First-principles data

| Compound | Case | Functional | Remark | Core-level Ge 3d5/2 binding energy (from the vacuum level of the adsorbate-free surface, calibrated to one measured line) [eV] | Core-level Ge 3d5/2 binding-energy shift (relative to the substrate's own line) [eV] | Initial-state part of the Ge 3d5/2 shift (relative to the substrate's own line) [eV] | Final-state (screening) part of the Ge 3d5/2 shift (relative to the substrate's own line) [eV] |
|---|---|---|---|---|---|---|---|
| p(2×2) asymmetric-dimer reconstruction of clean Ge(100) | surface Ge atom (bonded to 3 Ge, and to In of the adsorbate; 0.3 Å below the adsorbate-free surface's top heavy atom; one of 2 alike) beside the adsorbed product of the step InMe2* → InMe* + Me* (earlier: InMe3 dissociates at its bond to Me), coverage 0.78 × 10¹⁴ cm⁻² | r2SCAN ΔSCF on r2SCAN+rVV10 geometries | its lab check passed, but had no case like this; a 3p hole stands in for the 3d one; the product may have lower forms | 33.51 | -0.29 | -0.25 | -0.04 |